{"formula": "dried amorphous SiO2 surface with strained, exposed Si and a free OH density of 1.4 nm⁻²", "case": "surface Si atom (bonded to 3 O, and to O of the adsorbate; 1.2 Å below the adsorbate-free surface's top heavy atom) beside reacted iPrOH (split into C3H7O (on Si) and H (on O)), at a coverage of 0.69/nm²", "xc": "HSE06 ΔSCF on r2SCAN+rVV10 geometries", "remark": "its lab check passed, but had no case like this; one small patch, and a learned potential made the glass; the surface is metastable, as it has a lower form; other products may be lower", "Si 2p3/2 BE (vs. E_vac of the adsorbate-free surface, one-point calibration to experiment) [eV]": 108.97, "XPS chemical shift of Si 2p3/2 from the substrate component [eV]": 0.12}